PbZrO3 [Amm2]
functional: r2SCAN
remark: has imaginary modes; without LO-TO splitting
highest zone-center phonon frequency: 556 cm⁻¹

Na6MnS4 [P63mc]
functional: r2SCAN
net magnetic moment: 0.00 μB per atom